First-principles data

According to r2SCAN, Ge1 Ir1 Li1 in Pnma, no. 62 has a formation energy per atom of -0.5 eV atom⁻¹.
According to HSE06, Ba1 Cr1 Cs1 F6 in P6₃mc, no. 186 has a bandgap calculated with the HSE06 hybrid functional of 6.06 eV.
According to HSE06, Ag1 F6 Li1 Ni2 in Immm, no. 71 has a computed Eg of 4.2 eV.
At the r2SCAN0 level, MgCO3 in P6322 shows a computed smallest direct gap of 7.52 eV, a crystallographic density Dx of 2.98 g cm⁻³ and a decomposition energy ΔEd (compound minus competing phases) of 64 meV/atom. When MgCO3 (magnesite, R-3c) is measured, the density is 3.037 g/cm³.
At the r2SCAN level, U2RuIr5 in P4/mmm shows a crystallographic density Dx of 19.75 g cm⁻³, a decomposition energy ΔEd (compound minus competing phases) of 0 meV/atom, a cohesive energy of 7.26 eV atom⁻¹ and a total density of states (TDOS) at EF of 0.66 per eV per atom.
At the r2SCAN level, Hf4 La2 O11 in Cm, no. 8 shows an average volume per atom of 13 Å^3/atom.
At the r2SCAN level, Ba1 S3 Sn1 in Imma, no. 74 shows a crystallographic density Dx of 4.59 g cm⁻³, a decomposition energy ΔEd (compound minus competing phases) of 115 meV/atom and a cohesive energy of 4.05 eV atom⁻¹. In experiments on Ba1 S3 Sn1 (monoclinic), the density is 4.14 g/cm³ (experimental).
At the r2SCAN+U level, Mn2SiO4 in Fddd shows a net spin moment of 0.0 μB/atom.
At the r2SCAN level, Cd3 Cs1 Li1 O4 in C2/m, no. 12 shows a net spin moment of 0.0 μB/atom.
According to r2SCAN, Ce2 Fe1 Sb4 in P4̄m2, no. 115 has a maximum on-site magnetic moment of 2.81 Bohr magnetons, a magnetisation μ0M of 0.00 T, an absolute spin polarisation at the Fermi level of 0.0 % and an energy gain of the FM state over the most stable alternative spin configuration of -79 meV per magnetic atom.
At the r2SCAN level, Cd1 O4 Tl1 V1 in R3, no. 146 shows a formation energy per atom of -1.9 eV atom⁻¹.
At the DD-r2SCANH with spin-orbit coupling level, BiNbSiO6 in P312 shows a computed Eg of 3.6 eV.
According to r2SCAN, Eu3Mg in Immm has an average volume per atom of 37 Å^3/atom.
According to r2SCAN+U+rVV10, Ca₂Mn(PO₄)₂·2H₂O in P1̄, no. 2 has a maximum on-site magnetic moment of 4.26 Bohr magnetons, a magnetisation μ0M of 0.00 T and an energy gain of the FM state over the most stable alternative spin configuration of -1 meV per magnetic atom.
At the r2SCAN+U+rVV10 level, Al1 Cr1 F5 in Immm, no. 71 shows a crystallographic density Dx of 3.48 g cm⁻³ and a decomposition energy ΔEd (compound minus competing phases) of 37 meV/atom.
At the r2SCAN level, I1 Pd1 Te1 in P4₂/mmc, no. 131 shows a crystallographic density Dx of 6.56 g cm⁻³, a decomposition energy ΔEd (compound minus competing phases) of -30 meV/atom, a cohesive energy of 2.90 eV atom⁻¹ and a total density of states (TDOS) at EF of 0.27 per eV per atom.